DFT results

Calculations on the Cd-H pair (Cd_Ga–Hᵢ) in GaP (gallium(III) phosphide) (charge 0, atom: P with 1 H at 1.40 Å and 3 Ga at 2.36 Å, 1.4 Å from the defect) with r²SCAN ΔSCF (remark: such values missed their lab check, which had only other elements; one k-point can split like atoms by about 0.3 eV) yield a ΔE_B(P 2p) relative to the perfect crystal of 0.62 eV, an initial-state contribution to the P 2p core-level shift relative to the perfect crystal of 0.41 eV and a ΔE_B(P 2p) due to final-state effects (vs. the pristine host) of 0.21 eV.